Simulation summary

[BLYP] YAlO3, (11-20)-oriented slab, about 8 Å thick (on the ordered crystal's own axes), with Se for the outermost O: IP = 6.71 eV
[HSE06@PBE] W2MoS4Se2 in Cm, no. 8, freestanding sheet, 1 layer: theoretical minimum vertical band gap = 2.166 eV
[DFT (PBEsol)] W3Mo5N8 in P3m1, no. 156: electronic DOS in a window of about ±0.4 eV centered on the Fermi energy = 0.376 states/eV per atom
[r2SCAN meta-GGA] (100) rock-salt GeTe surface in Fm-3m, no. 225, 18.0 Å film (remark: doubtful: the cells may differ in a second way, such as a distortion that only some of them made, so their differences needn't come from the stated change): electron affinity = 3.80 eV; vs experimental value: GeTe (R3m): electron affinity 4.2 eV (2e+20 carriers per cm³, from Al-Al2O3-GeTe junction, tunnelling)
[DFT (PBE)] (001) MoPt2-type VPt2 surface, 16.8 Å film: work function = 5.23 eV
[DFT (PBE)] MoSi3C4 in P3m1, (11-20) surface, 7.8 Å film: mean NN distance = 1.857 Å, z_max − z_min of the slab's atomic positions = 6.526 Å, separation of the closest pair of atoms = 1.762 Å
[DFT (PBEsol)] B20 RhGe (remark: doubtful): electronic DOS in a window of about ±0.4 eV centered on the Fermi energy = 0.328 states/eV per atom
[non-SCC DFTB+LJ (tight binding)] (11-20) wurtzite BN surface, 12.8 Å film: E_surf = 1.49 J m-2
[DFT-LDA] TiS2 in P-3m1, no. 164, freestanding sheet, 5 layers: electronic DOS in a window of about ±0.2 eV centered on the Fermi energy = 0.200 states/eV per atom
[r2SCAN meta-GGA] AlIn3P4 in P-43m, no. 215, neutral P vacancy defect, 32-atom cell: average outward displacement of the defect's nearest neighbors = -0.146 Å, max. displacement of host atoms = 0.454 Å
[DFT (PBE)] Sc2GaAlO6 in R3, no. 146: theoretical largest energy gap near the Fermi level = 4.426 eV, theoretical HOMO-LUMO gap = 4.426 eV
[DFT (PBE)] CdSnO3 in C2/m, no. 12: atomic volume = 14.1 Å³ per atom
[DFT (PBE)] (100) GaAl2NAs2 surface in Imm2, no. 44, 5.7 Å film: E_surf = 0.67 J m-2
[r²SCAN+D3(BJ)] AlInGaSe2S in Cm, no. 8: theoretical VBM–CBM gap = 1.58 eV
[HSE06@PBE] Ge2SnSiO8 in P-1, no. 2: theoretical VBM–CBM gap = 3.28 eV
[DFT (PBE)] rhombohedral Sb, substitutional Sn atom, under +1.5% of biaxial strain in the (0001) plane, 1 in 32: electronic DOS in a window of about ±0.4 eV centered on the Fermi energy = 0.274 states/eV per atom